r²SCAN predicts that an ordered alloy with tungsten at a site fraction x = 1/16 on the molybdenum sublattice of molybdenum in Im3̄m (charge-neutral Mo₁₅W cell with Pm-3m symmetry, uniaxial tensile loading along [100], all other stress components relaxed to zero) has an interatomic distance for the most elongated Mo–Mo neighbor pair under 0% tensile strain of 3.150 Å, an interatomic distance for the most elongated Mo–Mo neighbor pair under 1% tensile strain of 3.182 Å, an interatomic distance for the most elongated Mo–Mo neighbor pair under 2.5% tensile strain of 3.229 Å, an interatomic distance for the most elongated Mo–Mo neighbor pair under 5% tensile strain of 3.310 Å, an interatomic distance for the most elongated Mo–Mo neighbor pair under 7.5% tensile strain of 3.391 Å and an interatomic distance for the most elongated Mo–Mo neighbor pair under 10% tensile strain of 3.473 Å.